hydroxylated α-Al2O3(1-102) (4.1 terminal OH/nm², 4.1 bridging OH/nm²), surface Al atom (bonded to 5 O, and to S of the adsorbate; 1.6 Å below the adsorbate-free surface's top heavy atom) beside intact adsorbed EtSH, θ = 0.82 nm⁻² | r2SCAN+rVV10 (remark: at best metastable, as a reacted form is lower) | shortest bond length Al-O: 1.78 Å | longest bond length Al-O: 2.00 Å | bond length Al-S (to the adsorbate): 2.44 Å
a-GaZnO (Ga:Zn = 1:5), O atom (bonded to 1 Ga and 3 Zn; 2.76 Å from the defect) at interstitial H (charge -1; as a hydroxyl; nearest metals Zn at 2.3 Å, Zn at 2.3 Å, Zn at 2.4 Å, Zn at 2.6 Å and Zn at 2.9 Å) | r2SCAN meta-GGA (remark: such values missed their lab check; a learned potential made the glass; it may ionize in a larger cell; metals trap two of the electrons, and in HSE06 such forms are almost never as stable as charge +1; includes a lasting rearrangement of the glass) | quadrupole coupling C_Q of ¹⁷O: -3.40 MHz | field-gradient asymmetry η: 0.29
a-InZnO (In:Zn = 1:5), O atom (bonded to 2 In and 2 Zn; 2.85 Å from the defect) at an O vacancy holding one H (charge +1; as H on metal; the missing O was bonded to 4 Zn; nearest metals Zn at 1.9 Å, Zn at 2.0 Å, Zn at 2.0 Å, Zn at 2.6 Å and In at 3.0 Å) | r2SCAN meta-GGA (remark: not checked against measurements; a learned potential made the glass; without the cell's charged background, about 0.2 eV higher per unit of positive charge; with the core hole its sign may differ) | initial-state O 1s binding-energy shift (relative to its element's mean in the defect-free film): 0.83 eV | initial-state O 1s binding-energy shift (relative to the same atom without the defect): 0.26 eV
(0001) face of beta-Si3N4 carrying 6.0 NH2 sites and 6.0 NH sites per nm², band of the antisymmetric Si-N stretch of NH bonded to two Si (2 modes per cell) at the reacting site after the step N-H* + HfI4 → N-HfI3* + HI, supercell cross-section 1.5 nm² | rev-vdW-DF2 (remark: the product may have lower forms) | mean length of the stretching bonds: 1.716 Å
strontium oxide (SrO) (Fm-3m) | r2SCAN meta-GGA | Bader charge of O (on the site beside 6 Sr): -1.52 e | Bader charge of Sr (on the site beside 6 O): 1.52 e
titanium aluminum carbide (Ti2AlC) (P6_3/mmc), vacancy-mediated migration of hafnium, substitutional on the Al site, paired with V_Al | r2SCAN meta-GGA (remark: not checked against measurements) | solute-vacancy binding energy (positive if they attract): 0.01 eV
hfac* + HCOOH* → Hhfac* + HCOO* on Rh(100), Hhfac: hexafluoroacetylacetone (enol), hfac: hexafluoroacetylacetonate | r2SCAN+rVV10//rev-vdW-DF2 (remark: not checked against measurements) | reaction energy (each species adsorbed separately): -0.77 eV
HfZrO4 (Pc), La on Hf's site next to Si on Hf's site, polar orthorhombic phase, Hf and Zr in alternate (001) planes, charge 0, spin 1/2, about C1 symmetry, nucleus: O with 1 O at 2.09 Å, 1 Hf at 2.14 Å and 2 Zr at 2.17 to 2.26 Å, with the most spin | HSE06 hybrid DFT (remark: a lower, rearranged state exists) | net p spin on the atom (in its PAW sphere): 0.533 electrons
elementary step Ir(hfac)(CO)2* → Ir(CF3C(O)CC(CF3)O)(CO)2* + H* on C2H5-precovered Ir(111) (4.3 C2H5/nm²), 1.61 nm² cell, hfac: hexafluoroacetylacetonate | harmonic transition-state theory on rev-vdW-DF2 (remark: this method missed its lab check on clean surfaces' barriers; the barrier may be too high, as the path starts above the reactants' lowest state; any barrier to entering the layer is left out; may be too fast, as any rise to the separated fragments isn't counted) | log10 of the reaction probability per collision from the gas (300 °C, if the layer doesn't block it): -3.6
clean (001) surface of monoclinic ZrO2, ordered monolayer of the phosphonic acid C18H39O3P (R-PO(OH)2 → RPO3H* + H*, R = octadecyl, H* on a surface anion), 3.73 molecules/nm², 1 per cell | rev-vdW-DF2 (remark: not checked against measurements; the surface may rebuild to a lower form; includes a rearrangement of the surface) | reaction energy per molecule (from the uncoated surface and the gas, negative if favourable): -4.68 eV | reaction energy per area (from the uncoated surface and the gas, negative if favourable): -17.4 eV/nm²
Ge, sulfur-vacancy complex, at the measured lattice, charge -1, spin 1/2, about Cs symmetry, nucleus: Ge with 4 Ge at 2.46 to 2.53 Å, 2.53 Å from the atom with the most spin, mean of 2 alike | r2SCAN on HSE06 geometries (remark: probably depends on the cell's size; sensitive to the k-mesh; the isotropic part lacks core polarization) | isotropic ⁷³Ge hyperfine coupling a: -28.2 MHz | axial ⁷³Ge hyperfine coupling b (A∥ = a + 2b): -3.40 MHz
formation of Sn(SiCl2CH3)(CH3)3 from Sn(CH3)4 and SiCl2 via gas-phase insertion | transition-state theory with Eckart tunneling on PW6B95-D3(BJ)//ωB97X-D3(BJ) (remark: the same calculation in ωB97M-V missed its lab check on rates; may be far slower at low pressure) | log10 of the rate constant in cm³ molecule⁻¹ s⁻¹ (100 °C, high-pressure limit): -20.9 | log10 of the rate constant in cm³ molecule⁻¹ s⁻¹ (200 °C, high-pressure limit): -19.6 | log10 of the rate constant in cm³ molecule⁻¹ s⁻¹ (300 °C, high-pressure limit): -18.7 | log10 of the rate constant in cm³ molecule⁻¹ s⁻¹ (400 °C, high-pressure limit): -18.0
amorphous Ga-Zn oxide (Ga:Zn = 2:1), O atom (bonded to 3 Ga and 1 Zn; 2.40 Å from the defect) at an O vacancy with one H 3.0 Å away (charge -1; as H on metal; the missing O was bonded to 2 Ga and 2 Zn; the metals nearest to the vacant site are Ga at 1.1 Å, Ga at 1.7 Å, Zn at 2.5 Å, Ga at 3.2 Å and Zn at 3.4 Å) | LAK on r2SCAN geometries (remark: such values missed their lab check; a learned potential made the glass; metals trap two of the electrons; includes a lasting rearrangement of the glass) | quadrupole coupling C_Q of ¹⁷O: 2.40 MHz
near-interfacial V_O (Cl added) in Si4O5N2/Si(001), 0.3 Å from interface 1 on the amorphous Si4O5N2 side | HSE06 hybrid DFT (remark: one site in one model; the passivant doesn't stay bonded at the defect; its depth differs with its charge; this method missed its lab check) | transition level above valence band of Si (0/-1): 0.90 eV
zircon-type HfSiO4, lanthanum-for-hafnium substitution adjacent to an oxygen monovacancy, net charge +1 e | r2SCAN meta-GGA | Bader charge of O (one atom 2.3 Å from the defect's centre): -1.50 e | Bader charge of O (mean over 2 atoms 2.5 Å from the defect's centre): -1.50 e | Bader charge of O (mean over 2 atoms 2.6 Å from the defect's centre): -1.49 e | Bader charge of Hf (one atom 3.0 Å from the defect's centre): 2.71 e | Bader charge of Si (one atom 3.0 Å from the defect's centre): 3.19 e | Bader charge of O (mean over 2 atoms 3.2 Å from the defect's centre): -1.49 e
Si3H8* → SiH3SiH2* + SiH3* on Si-terminated CoSi2(111) with 1.8 PF3 nm⁻² preadsorbed, cell cross-section 1.12 nm^2 | RPBE//rev-vdW-DF2 (remark: not checked against measurements; an adsorbed state may be short-lived) | reaction energy (each species adsorbed separately): -1.04 eV